formula & case & theory & remark & Gibbs energy of reaction at 25 °C [kJ/mol] \\
\hline
H$_2$O(aq) + Al(OH)$_2$(NHAl(OH)$_2$(H$_2$O))(H$_2$O)(aq) → Al(OH)$_2$(NH$_2$)(H$_2$O)(aq) + Al(OH)$_3$(H$_2$O)(aq) & purely implicit solvation in pure water, undissociated molecules at 1 M & LC-ωPBE-D3(BJ)/SMD//B3LYP-D4 & checked against only a few measurements & -30.0 \\